Simulation summary

1. O vacancy in a sandwich of amorphous Al<sub>2</sub>O<sub>3</sub> between TiN(001) electrodes, 2.2 Å from the outermost electrode layer at interface 1, site with 3 Al + 1 Ti nearest neighbours, areal density 8.6×10¹³ cm⁻²: GGA-PBEsol (remark: one site in one model; includes a wider rearrangement of the stack; not checked against measurements) formation energy with E<sub>F</sub> at the electrode Fermi level, relative to O<sub>2</sub> molecules 6.27 eV, scavenging energy to move this site's O into the electrode (negative if favourable), on an inner site of the electrode's N, which is pushed towards the interface or into it 7.44 eV, gettering energy of this site's O at pre-existing N vacancies in the electrode (negative = favorable) 1.97 eV, energy to move O from this site to the nearer interface (negative if favorable) 1.49 eV
2. interstitial O in a stack of amorphous HfO2 between TiN(001) electrodes, 1.9 Å from the electrode's outer plane at interface 2, 8.6×10¹³ per cm²: HSE (remark: one site in one model; the defect moves or rebonds away from this site; includes a wider rearrangement of the stack; not checked against measurements) formation energy with E<sub>F</sub> at the electrode Fermi level, relative to O<sub>2</sub> molecules -4.48 eV
3. F substituting for O in amorphous HfO<sub>2</sub> sandwiched between W(110) electrodes, 2.1 Å from the outermost electrode layer at interface 1, site with 1 Hf + 3 W nearest neighbours, areal density 8.8×10¹³ cm⁻²: HSE (remark: one site in one model; the defect moves or rebonds away from this site; not checked against measurements) E<sub>f</sub>(E<sub>F</sub>,electrode) relative to molecular F<sub>2</sub> and molecular O<sub>2</sub> 0.17 eV
4. interstitial O in a stack of orthorhombic Hf0.5Zr0.5O2 between TiN(111) electrodes, 2.6 Å deep in the electrode from interface 1, areal density 6.3×10¹³ cm⁻²: LAK (remark: one site in one model; only metastable here; far spins add noise; not checked against measurements) formation energy with E<sub>F</sub> at the electrode Fermi level, relative to O<sub>2</sub> molecules 1.50 eV
5. Ti vacancy in a stack of monoclinic HfO2(001) between Ti3AlC(001) electrodes, 4.1 Å inside the electrode from interface 1, at a site bonded to 4 Al + 2 C, 7.5×10¹³ per cm²: r²SCAN (remark: one site in one model; far spins add noise; not checked against measurements) formation energy at the electrode's Fermi level (against hcp Ti) 3.22 eV
6. interstitial H in a stack of amorphous SiO<sub>2</sub> between TiN(001) electrodes with 1.7 extra O per nm², z = 8.0 Å from the electrode's outer plane, interface 1, within a-SiO<sub>2</sub>, 8.6×10¹³ cm⁻²: r²SCAN (remark: one site in one model; a lone defect's would differ; only one void was searched; not checked against measurements) formation energy with E<sub>F</sub> at the electrode Fermi level, relative to H<sub>2</sub> molecules 1.66 eV
7. an O vacancy in a stack of monoclinic ZrO2(010) between TiN(001) electrodes with 5.5 more O per nm², 9.7 Å from the electrode's outer plane at interface 1, in the monoclinic ZrO2, at a site bonded to 4 Zr, 9.2×10¹³ per cm²: LAK (remark: one site in one model; not checked against measurements) formation energy with E<sub>F</sub> at the electrode Fermi level, relative to O<sub>2</sub> molecules 6.35 eV, scavenging energy to move this site's O into the electrode (negative if favourable), on an inner site of the electrode's N, which is pushed towards the interface or into it 5.66 eV, gettering energy of this site's O at pre-existing N vacancies in the electrode (negative = favorable) 1.62 eV, energy to move O from this site to the nearer interface (negative if favorable) 4.49 eV
8. interstitial H in the stack Mo(110)/amorphous Al<sub>2</sub>O<sub>3</sub>/Mo(110), with 6.2 additional O/nm², z = 5.0 Å from the electrode's outer plane, interface 1, within a-Al<sub>2</sub>O<sub>3</sub>, 8.9×10¹³ cm⁻²: LAK (remark: one site in one model; only one void was searched; not checked against measurements) formation energy with E<sub>F</sub> at the electrode Fermi level, relative to H<sub>2</sub> molecules 0.77 eV
9. interstitial O in a stack of monoclinic HfO2(001) between TaC(001) electrodes, 2.6 Å from the electrode's outer plane at interface 1, 7.5×10¹³ per cm²: r²SCAN (remark: one site in one model; the defect moves or rebonds away from this site; includes a wider rearrangement of the stack; not checked against measurements) formation energy with E<sub>F</sub> at the electrode Fermi level, relative to O<sub>2</sub> molecules -3.99 eV
10. substitutional Al at the Si site in an amorphous SiO<sub>2</sub> stack between Mo(110) electrodes with 1.8 extra O/nm², site in the amorphous SiO<sub>2</sub> film with 4 O bonds, 9.2 Å from the electrode's outermost plane at interface 1, 8.9×10¹³ cm⁻²: r²SCAN (remark: one site in one model; includes a wider rearrangement of the stack; a lone defect's would differ; not checked against measurements) formation energy at the electrode's Fermi level (against fcc Al and Si) 0.17 eV
11. Si on Hf's site in a stack of amorphous HfO<sub>2</sub> between TaN(001) electrodes with 4.8 more O per nm², 3.0 Å from the outermost electrode layer at interface 1, site with 1 N + 6 O nearest neighbours, areal density 8.0×10¹³ cm⁻²: r²SCAN (remark: one site in one model; includes a wider rearrangement of the stack; not checked against measurements) formation energy at the electrode Fermi level, referenced to Si and hcp Hf 3.31 eV
12. F substituting for O in amorphous HfO<sub>2</sub> sandwiched between Pt(111) electrodes, site in the amorphous HfO<sub>2</sub> film with 4 Hf bonds, 9.0 Å from the electrode's outermost plane at interface 1, 9.9×10¹³ cm⁻²: HSE (remark: one site in one model; includes a wider rearrangement of the stack; run without spin; not checked against measurements) E<sub>f</sub>(E<sub>F</sub>,electrode) relative to molecular F<sub>2</sub> and molecular O<sub>2</sub> -1.02 eV
13. oxygen vacancy in an O-excess (5.6 nm⁻²) stack of monoclinic HfO<sub>2</sub>(010) between Mo(110) electrodes, in m-HfO<sub>2</sub>, 9.4 Å from the outermost atomic plane of the electrode at interface 1, coordinated by 4 Hf, 9.4×10¹³ cm⁻²: LAK (remark: one site in one model; not checked against measurements) formation energy with E<sub>F</sub> at the electrode Fermi level, relative to O<sub>2</sub> molecules 6.69 eV, reaction energy for O scavenging from this site by the electrode, interstitial incorporation in its interior (negative = exothermic) 6.02 eV, energy to move O from this site to the nearer interface (negative if favorable) 2.87 eV
14. O_i in an Ru(0001)/a-HfO<sub>2</sub>/Ru(0001) stack, 2.2 Å from the outermost atomic plane of the electrode at interface 1, 10.5×10¹³ cm⁻²: LAK (remark: one site in one model; includes a wider rearrangement of the stack; far spins add noise; not checked against measurements) formation energy with E<sub>F</sub> at the electrode Fermi level, relative to O<sub>2</sub> molecules -3.46 eV
15. substitutional Al at the Si site in an amorphous SiO<sub>2</sub> stack between Ru(0001) electrodes with 1.1 extra O/nm², site in the amorphous SiO<sub>2</sub> film with 4 O bonds, 10.3 Å from the electrode's outermost plane at interface 1, 10.5×10¹³ cm⁻²: LAK (remark: one site in one model; a lone defect's would differ; not checked against measurements) formation energy at the electrode's Fermi level (against fcc Al and Si) 0.91 eV
16. O_i in an Pt(111)/a-SiO<sub>2</sub>/Pt(111) stack, 1.0 Å from the outermost atomic plane of the electrode at interface 2, 9.9×10¹³ cm⁻²: HSE (remark: one site in one model; its own relaxation would lower it; run without spin; not checked against measurements) formation energy with E<sub>F</sub> at the electrode Fermi level, relative to O<sub>2</sub> molecules -1.13 eV